Computed values

At the SevenNet-l3i5 (machine-learned potential) level, a neutral tin vacancy in GeSn (Pmma) (germanium-rich, 32 atoms/cell) shows an E_f of 1.1 eV.
At the PET-OMAD-S (machine-learned potential) level, Ge4NbTi (F222) shows a polycrystalline shear modulus in the Voigt-Reuss-Hill approximation of 94.51 GPa, an aggregate Young's modulus Y (VRH) of 228.5 GPa, a Poisson's ratio νH in the Hill approximation of 0.209, a longitudinal wave speed cL in a polycrystal of 5.811 km/s, a transverse wave speed cT in a polycrystalline solid of 3.525 km/s and a θD from elastic constants of 463.2 K.
At the DFT-PBEsol level, t-HfO2 (100) (7.1 Å thin film) shows a calculated band gap Eg of 3.6 eV. In the lab, bulk HfO2 (amorphous) shows a band gap of 5.7 eV (electron energy loss spectroscopy).
According to PBE+D3(BJ), SSeTa (P21/m) has a mean interlayer spacing ⟨d⟩ of 6.184 Å.
According to DFT-PBEsol, AlGaSb2 (P-4m2) has an a-axis lattice constant of 4.348 Å, a c of 12.25 Å, a density of 4.879 g/cc, an average distance from each atom to its closest neighbor of 2.657 Å and a shortest interatomic distance of 2.650 Å.
According to DFT-PBEsol, AlGaS3 (010) (C2/m) (5.4 Å thin film) (remark: doubtful: the cells may differ in a second way, such as a distortion that only some of them made, so their differences needn't come from the stated change) has an EA of 4.2 eV.
According to DFT-PBE, As3Li4PZn4 (P-43m) has a density of 4.371 g/cc, an average distance from each atom to its closest neighbor of 2.538 Å, an a-axis lattice constant of 5.916 Å, a mean interatomic distance between phosphorus and its 8 nearest neighbouring atoms of 2.527 Å and a mean interatomic distance between arsenic and its 8 nearest neighbouring atoms of 2.573 Å.
According to PET-OMat-S (machine-learned potential), Ag substituting for Cd in MgCdSn2P4 (I-4) (1 in 4) has an energy of substitution of 0.9 eV.